Computed values

tetragonal intermetallic WRu [P4/mmm] by DFT (PBE) → density 15.78 g cm⁻³, mean NN distance 2.757 Å, a 2.791 Å, lattice constant c 3.851 Å, ⟨d⟩ from the W site to its 14 NNs 2.923 Å
trigonal intermetallic La2Au2MgSn [P3m1] by DFT (PBE) → volume 27 Å3/atom
α-iron sesquioxide, ferromagnetically ordered by vdW-DF-cx → total magnetic moment per atom 0.4 μ_B/atom [experimental value: Fe2O3 (α (hematite), R-3c): saturation moment per atom = 0.002 μB (in a saturating field, along perpendicular to [111], weak ferromagnetic moment of canted antiferromagnet)]
zincblende gallium(III) phosphide [F-43m], -1% [110] uniaxial strain by DFT (r2SCAN) → computed direct gap Eg,dir 2.338 eV [experimental value: unstrained GaP (sphalerite, F-43m): smallest direct gap = 2.9 eV]
Nb2Co3Ag [R-3m] by MS2 (remark: doubtful: it includes the strain energy of another functional's geometry) → formation energy per atom 0.1 eV atom⁻¹
monoclinic PtZrS2Se2 [P2/m] by r²SCAN+D3(BJ)-ATM → volume 23 Å3/atom
monoclinic CoPt2NiGe4 (cobalt platinum nickel germanide) [Pm] by DFT (LDA) → volume 14 Å3/atom
δ′-dititanium nitride [I4_1/amd], biaxially strained by -3% in the (001) plane by GFN1-xTB (tight binding) → energy relative to the unstrained structure 16.88 meV/atom, half-trace of the in-plane stress tensor (compression negative) -8.070 GPa
cubic LiCNi3 [Pm-3m] by AM05 → DOS within ~0.2 eV of EF 0.998 states/eV per atom, largest local magnetic moment (spin contribution) 0.000 Bohr magnetons
tetragonal SiTi [I-4m2], with the lattice vectors of SiSn by DFT (LDA) → computed bandgap energy 0.0 eV [experimental value: unstrained SiTi (Pnma): band gap = 0 eV (metallic, no gap)]
trigonal Zr2SeTe3 [P3m1] by PBE+D3(BJ) → volume 28 Å3/atom
orthorhombic Zr2Ba2SSe5 [Amm2] by DFT (LDA) (remark: doubtful: it includes the strain energy of another functional's geometry) → formation energy per atom -1.7 eV atom⁻¹